Simulation summary

Within SevenNet-l3i5+D3(BJ) (machine-learned potential), a two-dimensional (2D) nanosheet of Ge3Bi3SbAs2Se12 (remark: doubtful: the cell and its end members may not have kept one structure) is found to have an energy of mixing from GeBiSbSe4 and GeBiAsSe4 as such sheets of -4.028 meV/atom.